DFT results

Compound  Functional  Result
BF insertion into H₃Ge-OH  r2SCAN (PySCF)  ΔE‡ for insertion -4.17 kJ/mol
B migration along the O–Si⁴⁺–O path in a-SiO₂ containing an oxygen vacancy (around site 126, Si–O–Si angles 162° and 131°)  HSE06 (CP2K, on relaxed structures, auxiliary basis: admm-tzp, force limit: 0.2, mesh: 1)  migration barrier 1.94 eV